Relaxed structures from a DFT study of interstitial H at the perfect screw dislocation in InP (F-43m)

They can include metastable forms and reference structures, such as a clean host or a free molecule. Learned potentials proposed many of the starting structures, and made any amorphous part.

The defect in the dipole's cell (HIn288P288, charge +3), relaxed in r2SCAN:
577
Lattice="22.1075 -20.4519 2.0873 21.4886 20.4519 -2.0897 0 0 16.707" pbc="T T T"
In 31.326 10.654 -1.041
P 14.402 9.715 -0.793
P 28.902 9.85 -0.817
In 14.391 7.158 -0.703
P 26.487 6.454 -0.623
P 21.647 9.812 -0.571
In 16.805 10.588 -0.632
In 24.051 10.691 -0.621
P 16.81 13.147 -0.593
In 26.461 14.117 -0.649
P 19.247 6.378 -0.544
In 21.646 7.259 -0.532
P 24.052 13.244 -0.541
In 19.214 14.025 -0.503
In 19.266 3.828 -0.386
P 19.194 16.58 -0.334
In 21.594 17.469 -0.319
In 17.094 0.406 -0.043
In 35.344 0.407 0.05
In 42.385 0.424 0.02
In 24.134 0.465 -0.037
P 21.497 20.014 -0.023
In 6.025 0.498 0.107
P 26.752 -3.796 0.428
In 14.697 -3.073 0.413
P 5.918 3.036 0.417
In 37.481 3.801 0.439
In 29.165 -2.962 0.532
P 35.06 2.905 0.601
P 12.348 -4.045 0.737
In 8.327 3.841 0.682
In 12.288 -6.559 0.812
P 8.33 6.409 0.789
P 31.647 -7.236 0.882
In 32.574 7.239 0.881
P 10.754 9.762 1.031
P 32.555 9.79 1.008
In 10.747 7.194 1.14
P 9.84 -7.246 1.175
In 30.07 3.922 1.201
P 30.14 6.453 1.192
In 34.072 -6.478 1.275
In 13.186 10.538 1.274
In 27.686 10.721 1.297
P 34.06 -3.906 1.372
H 32.741 -0.911 1.373
P 13.227 2.887 1.38
P 15.615 6.334 1.422
P 27.697 13.274 1.403
P 11.149 -0.614 1.522
In 18.018 7.204 1.528
In 25.26 7.303 1.472
P 18.019 9.761 1.471
P 25.277 9.853 1.453
In 20.423 10.638 1.52
In 15.604 13.97 1.497
P 4.945 -3.78 1.641
In 7.343 -2.873 1.562
P 27.708 3.053 1.597
In 15.62 3.776 1.581
P 22.865 6.417 1.564
P 20.42 13.193 1.584
In 22.824 14.072 1.567
In 36.473 -3.076 1.682
P 20.483 2.97 1.734
In 22.868 3.868 1.713
P 22.794 16.622 1.751
In 13.456 0.38 2.004
In 27.73 0.533 1.976
P 18.191 -0.466 2.118
P 36.43 -0.522 2.125
P 25.385 -0.413 2.069
In 20.57 0.428 2.07
In 38.827 0.393 2.146
In 2.39 0.459 2.082
P 7.238 -0.356 2.173
P 20.817 -17.481 2.396
In 23.221 -16.595 2.409
P 23.105 -3.83 2.401
In 18.276 -3.014 2.391
P 15.881 -3.892 2.528
In 25.499 -2.958 2.465
P 38.69 2.936 2.491
In 4.724 3.876 2.523
P 23.187 -14.041 2.562
In 18.359 -13.236 2.598
In 25.596 -13.178 2.647
In 20.747 -9.815 2.614
P 20.732 -7.257 2.562
In 23.136 -6.39 2.576
P 15.942 -14.102 2.697
P 18.337 -10.683 2.663
P 25.591 -10.615 2.677
P 28.005 -7.184 2.736
In 15.894 -6.445 2.664
P 30.457 -3.765 2.739
In 11.037 -3.016 2.696
In 27.999 -9.754 2.824
P 9.552 3.12 2.843
In 33.873 3.804 2.778
In 13.493 -9.849 2.872
P 13.489 -7.3 2.916
In 30.429 -6.369 2.922
P 33.795 6.353 2.922
In 9.484 0.586 3.093
In 31.335 10.682 3.132
P 31.388 3.107 3.249
P 35.314 -7.36 3.346
In 8.629 -6.323 3.308
P 11.985 6.337 3.278
In 28.891 7.316 3.302
In 11.986 3.766 3.396
P 14.393 9.737 3.406
P 28.911 9.86 3.352
P 8.664 -3.754 3.514
In 32.861 -3.161 3.51
P 26.493 6.456 3.549
In 14.396 7.176 3.486
In 26.458 14.106 3.524
P 19.235 6.362 3.634
In 21.634 7.249 3.646
P 21.642 9.802 3.606
In 16.804 10.591 3.553
In 24.046 10.683 3.554
P 16.804 13.15 3.599
P 24.049 13.235 3.634
P 37.71 -3.922 3.741
P 16.843 2.919 3.719
In 26.469 3.915 3.686
In 19.209 14.027 3.683
In 3.708 -2.945 3.778
P 24.097 3.01 3.814
In 19.242 3.808 3.791
In 40.108 -3.027 3.862
P 19.181 16.582 3.861
In 21.582 17.473 3.87
In 31.13 0.748 3.963
P 28.935 -0.409 4.144
In 16.882 0.384 4.14
In 24.175 0.47 4.125
P 40.058 -0.479 4.175
P 3.535 -0.413 4.164
P 21.811 -0.441 4.16
In 42.441 0.425 4.19
In 5.909 0.456 4.248
P 21.485 20.017 4.191
P 14.45 -0.487 4.252
In 35.37 0.419 4.268
P 24.43 -17.448 4.48
In 19.612 -16.631 4.511
P 19.496 -3.871 4.486
In 21.888 -2.989 4.468
In 19.521 -6.424 4.647
P 26.735 -3.796 4.604
In 14.631 -3.03 4.589
P 5.945 3.018 4.596
In 37.5 3.808 4.626
P 19.568 -14.078 4.672
P 26.804 -14.02 4.742
In 21.978 -13.204 4.658
P 21.96 -10.647 4.706
P 17.118 -7.296 4.736
P 24.357 -7.221 4.685
In 29.145 -2.978 4.733
P 33.066 -0.676 4.721
In 14.737 -13.261 4.82
In 17.129 -9.847 4.765
In 24.37 -9.784 4.752
In 26.765 -6.368 4.792
P 35.08 2.916 4.799
In 29.213 -13.179 4.931
P 14.719 -10.716 4.918
P 29.21 -10.618 4.929
P 12.192 -3.775 4.886
In 8.327 3.96 4.904
In 12.232 -6.363 4.981
P 8.317 6.493 4.98
P 31.641 -7.261 5.056
In 32.574 7.247 5.051
In 31.634 -9.832 5.165
P 10.755 9.782 5.211
P 32.553 9.796 5.178
In 10.756 7.215 5.314
P 9.835 -7.211 5.354
In 34.094 -6.605 5.424
In 30.058 3.97 5.391
P 30.131 6.487 5.367
P 34.163 -4.067 5.507
In 13.177 10.572 5.479
In 27.679 10.707 5.469
P 13.209 2.824 5.593
P 15.608 6.31 5.602
In 25.257 7.299 5.643
P 25.271 9.846 5.627
P 27.68 13.256 5.582
In 7.366 -2.919 5.714
P 22.863 6.413 5.736
In 18.011 7.194 5.707
P 18.019 9.754 5.65
In 20.424 10.634 5.697
In 15.591 13.976 5.687
In 22.832 14.074 5.743
P 4.953 -3.796 5.814
In 36.527 -3.099 5.843
P 27.705 3.047 5.778
In 15.605 3.746 5.772
P 20.426 13.191 5.761
P 20.479 2.967 5.901
In 22.862 3.864 5.882
P 22.808 16.627 5.925
In 9.458 0.551 6.043
P 18.191 -0.48 6.206
P 36.585 -0.549 6.242
In 20.566 0.422 6.194
In 27.681 0.52 6.187
P 7.118 -0.415 6.302
P 25.35 -0.421 6.264
In 38.933 0.403 6.306
In 2.389 0.458 6.306
In 13.347 0.343 6.438
In 18.263 -3.022 6.547
P 20.821 -17.483 6.575
In 23.223 -16.6 6.584
P 23.103 -3.833 6.589
P 23.189 -14.046 6.739
P 20.731 -7.257 6.747
P 15.871 -3.905 6.658
In 25.498 -2.968 6.655
P 38.703 2.931 6.671
In 4.722 3.874 6.676
In 18.361 -13.231 6.778
In 25.597 -13.18 6.826
P 18.337 -10.679 6.848
In 20.747 -9.814 6.796
In 15.893 -6.456 6.822
In 23.136 -6.392 6.759
P 15.945 -14.098 6.888
P 25.582 -10.622 6.854
P 27.982 -7.219 6.909
P 30.405 -3.841 6.896
In 33.836 3.819 6.947
In 13.49 -9.847 7.008
In 27.995 -9.785 6.998
P 13.479 -7.297 7.011
P 33.028 -0.688 6.953
P 9.542 2.985 6.972
In 30.401 -6.42 7.097
In 11.042 -3.126 7.128
P 33.779 6.365 7.099
In 31.323 10.657 7.312
P 31.348 3.115 7.439
In 8.607 -6.346 7.499
In 32.831 -3.225 7.47
In 11.938 3.77 7.548
P 11.97 6.337 7.45
In 28.878 7.315 7.492
P 28.898 9.855 7.53
P 35.285 -7.319 7.578
P 11.147 -0.613 7.614
P 14.398 9.723 7.578
P 8.614 -3.793 7.727
In 31.028 0.659 7.671
P 26.48 6.454 7.724
In 14.389 7.163 7.659
In 16.804 10.59 7.73
In 24.053 10.689 7.731
In 26.463 14.116 7.703
P 19.249 6.376 7.811
In 21.647 7.257 7.822
P 21.65 9.809 7.783
P 16.804 13.149 7.776
P 24.055 13.241 7.813
In 3.722 -2.932 7.948
P 16.879 2.93 7.901
In 26.447 3.915 7.857
In 19.21 14.024 7.857
P 37.678 -3.917 7.955
P 24.076 3.005 7.987
In 19.265 3.826 7.967
P 19.184 16.577 8.033
In 21.585 17.465 8.041
In 40.079 -3.027 8.055
In 35.239 0.363 8.215
P 21.741 -0.44 8.333
P 28.921 -0.439 8.346
In 17.093 0.404 8.308
In 24.111 0.464 8.306
P 14.766 -0.535 8.4
P 39.999 -0.484 8.409
P 3.625 -0.397 8.352
In 42.387 0.419 8.396
P 21.487 20.009 8.354
In 6.026 0.499 8.467
In 21.865 -2.987 8.643
P 24.426 -17.446 8.661
In 19.62 -16.626 8.692
P 19.47 -3.866 8.66
P 19.57 -14.077 8.849
In 21.98 -13.206 8.834
In 19.505 -6.421 8.825
P 26.739 -3.806 8.785
In 14.697 -3.073 8.767
P 5.92 3.037 8.774
In 37.445 3.766 8.79
P 26.808 -14.02 8.921
P 21.961 -10.651 8.883
In 17.114 -9.842 8.945
In 24.37 -9.788 8.933
P 17.098 -7.286 8.916
P 24.357 -7.227 8.865
In 29.157 -3.004 8.916
P 35.012 2.848 8.942
In 14.72 -13.238 9
In 26.765 -6.377 8.971
In 8.329 3.845 9.038
In 29.21 -13.158 9.143
P 14.692 -10.684 9.093
P 29.213 -10.6 9.12
P 12.347 -4.044 9.09
P 8.332 6.414 9.145
P 31.633 -7.239 9.239
In 12.287 -6.558 9.166
In 32.561 7.243 9.24
In 31.642 -9.815 9.351
P 10.754 9.773 9.388
P 32.551 9.793 9.362
P 9.839 -7.245 9.527
P 30.121 6.478 9.544
In 10.749 7.203 9.495
In 34.036 -6.413 9.608
In 30.031 3.953 9.569
In 13.172 10.591 9.624
In 27.685 10.722 9.649
P 34.002 -3.817 9.684
P 13.228 2.888 9.735
P 15.618 6.334 9.777
In 25.259 7.303 9.825
P 18.022 9.761 9.828
P 25.278 9.852 9.805
P 27.698 13.274 9.755
In 15.582 14.008 9.847
In 7.345 -2.873 9.916
P 11.151 -0.613 9.875
P 27.676 3.053 9.945
In 15.622 3.776 9.937
P 22.865 6.414 9.916
In 18.021 7.204 9.884
In 20.427 10.636 9.875
P 20.422 13.19 9.938
In 22.826 14.069 9.921
P 4.948 -3.782 9.995
In 36.437 -3.037 10.016
P 20.481 2.966 10.086
In 22.865 3.866 10.067
P 22.795 16.618 10.105
P 36.251 -0.497 10.403
P 25.325 -0.424 10.411
In 13.459 0.381 10.358
In 20.562 0.425 10.419
In 2.381 0.456 10.447
In 27.653 0.533 10.351
P 18.184 -0.471 10.469
P 7.242 -0.356 10.529
In 38.697 0.378 10.475
In 18.274 -3.018 10.745
P 20.816 -17.486 10.758
In 23.22 -16.599 10.767
P 23.093 -3.839 10.755
In 25.486 -2.965 10.823
P 38.656 2.921 10.843
P 23.184 -14.045 10.919
P 20.724 -7.267 10.917
In 23.128 -6.398 10.932
P 15.879 -3.895 10.881
In 4.724 3.875 10.879
P 15.924 -14.13 11.049
In 18.344 -13.253 10.952
In 25.593 -13.183 11.002
P 18.328 -10.697 11.017
P 25.585 -10.622 11.033
In 20.739 -9.825 10.969
In 15.893 -6.447 11.018
In 11.039 -3.015 11.05
P 27.991 -7.198 11.094
P 30.421 -3.801 11.088
In 33.816 3.788 11.131
In 13.491 -9.85 11.228
In 27.993 -9.762 11.18
P 9.555 3.123 11.197
P 13.488 -7.301 11.27
In 30.413 -6.383 11.286
P 33.783 6.343 11.27
In 9.488 0.587 11.446
In 31.335 10.683 11.488
P 31.331 3.127 11.592
P 11.986 6.342 11.631
P 35.28 -7.294 11.691
In 8.63 -6.323 11.662
In 11.988 3.77 11.75
In 28.886 7.328 11.665
P 14.39 9.754 11.743
P 28.908 9.87 11.709
In 32.782 -2.995 11.786
In 14.394 7.19 11.832
P 8.666 -3.755 11.867
P 26.489 6.462 11.904
In 16.8 10.606 11.9
In 24.049 10.681 11.909
P 16.795 13.167 11.939
In 26.461 14.103 11.879
In 26.458 3.922 12.041
P 19.24 6.359 11.988
In 21.639 7.246 12.001
P 21.646 9.8 11.96
P 24.052 13.232 11.987
In 19.204 14.035 12.03
P 37.66 -3.881 12.095
In 3.709 -2.949 12.131
In 31.084 0.701 12.078
P 16.847 2.917 12.073
In 19.247 3.805 12.148
In 40.07 -3.018 12.213
P 24.089 3.008 12.168
P 19.171 16.591 12.201
In 21.575 17.474 12.216
P 39.965 -0.47 12.513
P 3.539 -0.417 12.519
P 21.788 -0.447 12.513
P 28.867 -0.401 12.453
In 16.886 0.383 12.496
In 42.371 0.419 12.539
In 24.146 0.466 12.48
P 21.468 20.019 12.521
P 14.453 -0.488 12.606
In 35.102 0.344 12.609
In 5.911 0.456 12.602
P 24.429 -17.45 12.837
P 19.491 -3.876 12.841
In 21.882 -2.994 12.824
In 19.585 -16.645 12.862
In 14.632 -3.031 12.943
P 19.555 -14.091 13.026
In 21.966 -13.213 13.012
P 24.352 -7.226 13.041
In 19.516 -6.43 13.002
P 26.725 -3.8 12.96
P 32.829 -0.716 12.962
P 5.946 3.017 12.95
In 37.45 3.779 12.976
P 26.806 -14.02 13.096
P 21.953 -10.655 13.06
In 17.124 -9.855 13.119
In 24.363 -9.789 13.107
P 17.114 -7.303 13.09
In 26.759 -6.369 13.149
In 29.128 -2.947 13.064
P 35.034 2.88 13.136
In 14.724 -13.274 13.173
P 12.194 -3.774 13.24
In 29.214 -13.174 13.286
P 14.714 -10.727 13.27
P 29.214 -10.614 13.284
In 12.233 -6.363 13.335
In 8.328 3.961 13.258
P 8.319 6.495 13.334
P 31.648 -7.247 13.413
In 32.57 7.24 13.407
In 31.637 -9.816 13.523
P 32.554 9.791 13.532
P 10.757 9.785 13.564
P 9.835 -7.211 13.709
In 30.049 3.97 13.73
P 30.126 6.49 13.722
In 10.757 7.219 13.667
In 34.083 -6.503 13.783
P 34.102 -3.957 13.829
In 13.178 10.584 13.819
In 27.681 10.707 13.83
P 13.211 2.825 13.946
P 15.609 6.312 13.946
P 27.681 13.256 13.939
In 25.26 7.299 14.003
P 18.019 9.757 13.994
P 25.272 9.846 13.985
In 20.424 10.637 14.046
In 15.59 13.992 14.031
In 7.368 -2.92 14.067
P 27.696 3.056 14.127
In 15.607 3.747 14.123
P 22.866 6.412 14.094
In 18.012 7.197 14.056
P 20.425 13.194 14.106
In 22.832 14.075 14.093
P 4.956 -3.799 14.166
In 36.474 -3.048 14.212
In 22.868 3.863 14.242
P 20.484 2.966 14.26
P 22.808 16.629 14.269
In 9.461 0.55 14.396
In 27.661 0.526 14.5
P 18.194 -0.479 14.566
P 36.436 -0.495 14.608
P 25.33 -0.417 14.608
In 20.57 0.422 14.559
In 2.376 0.457 14.649
P 7.122 -0.417 14.654
In 38.82 0.391 14.653
In 13.35 0.344 14.791
P 20.804 -17.487 14.924
In 23.21 -16.606 14.935
P 23.1 -3.835 14.944
In 18.263 -3.022 14.902
P 15.871 -3.906 15.013
In 25.493 -2.959 15.005
P 38.685 2.931 15.018
In 4.719 3.874 15.027
P 23.185 -14.05 15.091
In 18.345 -13.245 15.132
In 20.741 -9.819 15.15
P 20.728 -7.262 15.101
In 23.132 -6.394 15.113
P 15.93 -14.118 15.239
In 25.594 -13.18 15.178
P 18.331 -10.689 15.201
P 25.585 -10.62 15.206
In 15.892 -6.457 15.176
P 30.424 -3.807 15.239
P 27.993 -7.208 15.263
P 9.542 2.983 15.325
In 33.85 3.808 15.287
In 13.489 -9.85 15.361
In 27.998 -9.776 15.35
P 13.479 -7.299 15.364
In 30.412 -6.389 15.448
In 11.043 -3.127 15.482
P 33.786 6.359 15.452
P 31.366 3.117 15.749
P 11.97 6.335 15.802
P 35.289 -7.308 15.908
In 8.608 -6.347 15.854
In 32.847 -3.186 15.874
In 11.938 3.769 15.9
In 28.888 7.308 15.851
P 11.149 -0.613 15.967
P 8.615 -3.793 16.082
In 31.095 0.674 16.083
In 26.461 3.914 16.214
P 37.679 -3.9 16.29
In 3.723 -2.932 16.297
P 16.879 2.931 16.254
P 24.089 3.006 16.349
In 40.082 -3.018 16.401
P 28.92 -0.415 16.618
P 33.039 -0.742 16.696
P 39.995 -0.472 16.724
P 3.623 -0.396 16.692
P 21.758 -0.435 16.698
P 14.767 -0.534 16.755
P 24.421 -17.447 17.01
In 19.603 -16.631 17.04
P 19.473 -3.863 17.015
In 21.868 -2.982 16.998
P 19.567 -14.079 17.2
In 21.977 -13.207 17.185
P 21.964 -10.65 17.236
P 24.364 -7.222 17.217
In 19.507 -6.418 17.178
P 26.807 -14.02 17.272
In 17.115 -9.84 17.297
In 24.372 -9.784 17.284
P 17.099 -7.284 17.27
In 26.772 -6.367 17.32
In 14.722 -13.237 17.35
P 14.695 -10.683 17.446
In 29.209 -13.158 17.495
P 29.214 -10.599 17.472
In 31.642 -9.813 17.703
